We ran HISS on a silicon dangling bond bonded to three N with P substituted for the silicon atom, near the interface of Si₃N₄ on the polar faces of Al₀.₂₅Ga₀.₇₅N (interface 2 between Al₀.₂₅Ga₀.₇₅N (N face, (0001̄)) and amorphous Si₃N₄, 1.0 Å into the Si₃N₄) (remark: one site in one model; not checked against measurements) and found that its passivation reaction energy (negative if exothermic) exchanging atoms with black P and Si (Fermi level at mid-gap of Al0.25Ga0.75N) is 2.13 eV.